{"compound": "TaNbO₅", "space_group": "Pnma", "method": "hybrid DFT (HSE06)", "calculated band-gap energy [eV]": 3.94}